Simulation summary

| crystal | system | method | shortest Be–P bond length, q = 0 [Å] | Be displacement from the ideal lattice site, charge state 0 [Å] |
|---|---|---|---|---|
| zinc-blende aluminium phosphide | beryllium at the aluminum position | HSE06 hybrid DFT | 2.21 | 0.01 |